First-principles data

Formula, Symmetry, Case, Functional, Remark, Result
"Cl_S in freestanding 1L WS2 (2H phase, biaxial strain ε = +2%)", -, -, r2SCAN+rVV10, depends on the cell's size; a carrier spreads over the cell; not checked against measurements, formation energy when neutral (from Cl2 gas and α-S) 1.39 eV
Y in place of Hf paired with a vacancy of O at the 180° domain wall on (100) in polar orthorhombic (Pca21) HfO2, -, "with the tetragonal pattern reversed and the polar layers in register, charge +1, defect at (0, 0, 0) and (-0.25, -0.25, 0.25) of the non-polar parent's cell, 3-fold O site, one defect per 51 Å² of wall, wall moving with oxygen crossing the cation plane", r2SCAN on r2SCAN+rVV10 geometries, not checked against measurements, barrier for the same area of wall without the defect 0.090 eV
initially clean wurtzite ZnO (10-10) with 0.7 O per nm² replaced by Cl at 2 Cl per O, -, "reaction O(surface) + Cl2(g) → 2 Cl(surface) + 1/2 O2(g), 1.34 nm² cell", RPBE//r2SCAN+rVV10, not checked against measurements, mean reaction energy (from zero up to this coverage) -1.31 eV
"F-covered Mo(100) at a coverage of 10.1 F atoms/nm², starting from the clean surface", -, "removal of one surface atom as MoF6(g), 0.79 nm² cell", RPBE//r2SCAN+rVV10, not checked against measurements; an upper bound; r2SCAN+rVV10's magnetism here may be an artefact, "removal energy (at the easiest site found, with any ligands taken from the surface) 6.44 eV"
AlMe2Cl adsorbed on bare 4H-SiC(11-20), -, "coverage 0.93 per nm², intact", r2SCAN+rVV10, -, net Bader charge on the adsorbate 0.03 e; vacuum level shift on adsorption -0.74 eV
RuAl, Pm-3m, "free-standing 0.95 nm diameter [100] nanowire, 16 atoms per repeat, as Al8Ru8", RPBE on rescaled r2SCAN geometries, this method missed its lab check on elements' work functions, work function 4.19 eV
Ti2N, "P4_2/mnm, tetragonal", "V_Ti–F complex, F next to 5 Ti and 2 N, including the vacancy's formation, F taken from HF with release of H2, removed Ti referred to the pure element", r2SCAN+rVV10 on rescaled r2SCAN geometries, not checked against measurements, solution energy (without zero-point energy) 2.51 eV; solution energy (with zero-point energy from r2SCAN) 2.45 eV
GaN, P63mc, "interstitial Ni at the threading screw (c-type) dislocation, Burgers vector [0001], line along [0001], lowest core structure found, one defect per 10.4 Å of line", r²SCAN, this method missed its lab check in Si, "binding energy to the dislocation (positive if they attract, charge +1) 4.02 eV; binding energy to the dislocation (positive if they attract, charge 0) 4.15 eV"
gaseous NF3, -, name: nitrogen trifluoride, binary-encounter-Bethe (BEB) theory on Hartree-Fock orbitals with an ωB97M-V threshold, not checked against measurements, "electron-impact ionization rate coefficient (Maxwellian electrons, kT = 2 eV) 8e-18 m³/s; electron-impact ionization rate coefficient (Maxwellian electrons, kT = 3 eV) 1.3e-16 m³/s; electron-impact ionization rate coefficient (Maxwellian electrons, kT = 5 eV) 1.6e-15 m³/s; electron-impact ionization rate coefficient (Maxwellian electrons, kT = 10 eV) 1.4e-14 m³/s"
MoCl4 + Zn(C2H5)2 → Mo(C2H5)Cl3 + Zn(C2H5)Cl (gas-phase ligand exchange), -, -, PW6B95-D3(BJ)//ωB97X-D3(BJ), not checked against measurements; a lower saddle may exist, "activation enthalpy at 298 K (from separated reactants, triplet path) -17.9 kJ/mol"
the gas-phase reaction CH3CH2SH + cyclo[CH2SiH2CH2SiH2] → CH3CH2SSiH2CH2SiH2CH3, -, second reactant: a molecular model of a carbosilane ring of two Si; surface modeled: a low-k organosilicate, transition-state theory with Eckart tunneling on ωB97M-V//ωB97X-D3(BJ), not checked against measurements, "log10 of the rate constant in cm³ molecule⁻¹ s⁻¹ (100 °C, high-pressure limit) -38.8; log10 of the rate constant in cm³ molecule⁻¹ s⁻¹ (200 °C, high-pressure limit) -33.8; log10 of the rate constant in cm³ molecule⁻¹ s⁻¹ (300 °C, high-pressure limit) -30.5; log10 of the rate constant in cm³ molecule⁻¹ s⁻¹ (400 °C, high-pressure limit) -28.2"
bare Cu(100), -, "etch step NF3(g) → F (on 2 Cu) + NF2 (on 3 Cu) (NF3 breaking its N-F bond), 1.01 nm² cell", r2SCAN+rVV10, -, Bader charge of the reacting N atom at the transition state 0.69 e; Bader charge of the reacting F atom at the transition state -0.37 e